First-principles data

* rhombohedral B2NP (space group R3m, no. 160): LDA elastic constant C33 633.3 GPa, elastic constant C44 190.5 GPa
* hexagonal BN (boron nitride) (space group P-6m2, no. 187): r2SCAN+rVV10 elastic constant C33 38.09 GPa, elastic constant C44 6.57 GPa, Poisson's ratio (Hill average) 0.218 [experimental value: BN (cubic, F-43m): Poisson's ratio 0.15]
* hexagonal GaIn2O6Sc (space group P-6m2, no. 187), cell parameters taken from In2ScAlO6: r2SCAN elastic constant C33 303.7 GPa, elastic constant C44 84.14 GPa, Poisson's ratio (Hill average) 0.339, longitudinal speed of sound in a polycrystal 6.989 km/s, transverse speed of sound in a polycrystal 3.448 km/s, elastic Debye temperature 505.4 K
* tetragonal P2SrV (space group I4/mmm, no. 139): PBEsol elastic constant C33 153.7 GPa, elastic constant C44 53.21 GPa
* tetragonal BrMgN3Zr2 (space group P4/mmm, no. 123): PBEsol elastic constant C33 260.3 GPa, elastic constant C44 26.94 GPa, Poisson's ratio (Hill average) 0.298
* rhombohedral ScAlO3 (scandium orthoaluminate) (space group R-3, no. 148): r2SCAN elastic constant C33 349.0 GPa, elastic constant C44 112.2 GPa, Poisson's ratio (Hill average) 0.289, longitudinal speed of sound in a polycrystal 9.505 km/s, transverse speed of sound in a polycrystal 5.178 km/s, elastic Debye temperature 797.4 K [experimental value: ScAlO3 (perovskite, Pnma): longitudinal speed of sound 10.08 km/s (isotropic aggregate value), transverse speed of sound 5.72 km/s (isotropic aggregate)]
* tetragonal ClHgI (space group P-4m2, no. 115): PBE+D3(BJ) elastic constant C33 14.20 GPa, elastic constant C44 0.64 GPa
* rhombohedral As2PbSe2Te2 (space group R-3m, no. 166): r2SCAN+rVV10 elastic constant C33 40.28 GPa, elastic constant C44 21.57 GPa, Poisson's ratio (Hill average) 0.236